{"formula": "alpha-cristobalite SiO2 (101) surface carrying 4.9 × 10¹⁴ single silanols/cm²", "case": "band of the bend of OH bonded to Si (mixed with the Si-O stretch of OH bonded to Si; motion of the slab's own bonds; the 2nd highest in wavenumber of 3 such; one mode per cell) at the reacting site after the step Ta-O-H* + HfCl4 → Ta-O-HfCl3* + HCl (earlier: TaCl5 binds at O-H and loses Cl as HCl, then H2O replaces the grafted group's Cl with OH, releasing HCl (four times)), simulation cell of 1.6 nm²", "xc": "PBEsol", "remark": "not checked against measurements; the product may have lower forms; rough, from few k-points", "IR intensity per cell summed over both in-plane directions [km/mol]": 190}